First-principles data

At the r2SCAN meta-GGA level, Co3WN5 [P-1] shows a ΔHf of 0.01 eV/atom.

According to r2SCAN meta-GGA, Ca2RuO5 [Pna21] has a theoretical density of 4.39 g/cm^3, an E_hull (compound itself excluded from the hull) of 64 meV/atom and a cohesive energy (E_coh) of 5.23 eV/atom.

At the r²SCAN+rVV10 level, SrBC2 [P21/c] shows a ΔHf of -0.28 eV/atom.

According to r2SCAN meta-GGA, NbMnAuSnSi [Pmc21] has a magnetic moment of 0.45 Bohr magnetons per atom.

At the r2SCAN meta-GGA level, ScAlTiO5 [P-1] shows a ΔHf of -3.47 eV/atom.

According to r2SCAN meta-GGA, NiPd2Zn [P4/mmm] has a bulk modulus of 170 GPa.

At the r2SCAN meta-GGA level, Fe5N [Pbam] shows a maximum local magnetic moment of 3.06 Bohr magnetons, a μ0M of 2.38 T, a spin polarization ratio at the Fermi energy (absolute value) of 61 % and a ferromagnetic stabilization energy relative to the lowest competing magnetic order of 47 meV per magnetic atom.

According to r²SCAN+U+rVV10, Ni2SnRuO6 [R3] has a theoretical density of 6.79 g/cm^3 and an E_hull (compound itself excluded from the hull) of 94 meV/atom.

At the r²SCAN+U level, tephroite (Mn2SiO4) shows a shear modulus of elasticity of 53 GPa and a tensile modulus of 140 GPa. Experiment gives it a shear modulus of 54 GPa (olivine, single crystal, 298 K, isotropic average).

At the HSE06+D3 level, Bi4As2S3 [Pnma] shows a calculated Eg (direct) of 0.55 eV and a theoretical density of 7.60 g/cm^3.

According to r2SCAN meta-GGA, YCrCoSi2 [P4/nmm] has a maximum local magnetic moment of 2.81 Bohr magnetons, a μ0M of 0.00 T, a spin polarization ratio at the Fermi energy (absolute value) of 0.00 % and a ferromagnetic stabilization energy relative to the lowest competing magnetic order of -308 meV per magnetic atom.

According to r2SCAN meta-GGA, a TaAsTe(011) slab [Immm] has a specific surface energy of 0.21 J m⁻².

At the r2SCAN meta-GGA level, a CaY2O4(211) slab [I-42d] shows a specific surface energy of 1.31 J m⁻².

At the r²SCAN+rVV10 level, Cu2MnHfS4 [P21/m] shows a magnetic moment of 0.00 Bohr magnetons per atom.

At the r2SCAN meta-GGA level, Zr2Ir3Pt3 [P4mm] shows a bulk modulus of 264 GPa.

At the r2SCAN meta-GGA level, Mn4Co4C [I4/mmm] shows a magnetic moment of 2.02 Bohr magnetons per atom.